## L12 Ni3Mn (Pm-3m, no. 221), +2% [110] uniaxial strain
LDA (VWN) results
theoretical VBM–CBM gap: 0.00 eV
experiment: unstrained Ni3Mn (ordered fcc, Pm-3m): band gap 0 eV (metallic, no gap)

## BaSrAgBi (F-43m), at 6 GPa
WC results
theoretical VBM–CBM gap: 0.00 eV

## CsCdTlCl6 (P312)
evGW@r²SCAN results
theoretical VBM–CBM gap: 5.79 eV

## rock-salt InAs (Fm-3m, no. 225), +2% biaxial (001) strain at constant perpendicular cell length
HISS results
theoretical VBM–CBM gap: 0.00 eV
experiment: unstrained InAs (phase not stated): band gap 0.36 eV (direct, approximate value)

## fluorite-type Sn2Pt, (110)-plane biaxial strain: -2.4%
WC results
theoretical VBM–CBM gap: 0.00 eV

## GeSiO4 (Cmmm, no. 65)
HISS results
theoretical VBM–CBM gap: 6.60 eV

## TiMgN2 (R-3m, no. 166)
DFT (PBEsol) results
theoretical VBM–CBM gap: 0.27 eV

## IrVSi (F-43m, no. 216)
LDA (VWN) results
remark: doubtful: the gap is so narrow that the bands may be crossed or inverted
theoretical VBM–CBM gap: 0.11 eV